Simulation summary

DFT-HSE06 gives CuGa$_{3}$As$_{2}$Te$_{2}$ [P-4m2] a V/N of 25 Å3/atom.
DFT-PBEsol gives TiMo$_{5}$N$_{6}$ [I4/mmm] a V/N of 11 Å3/atom.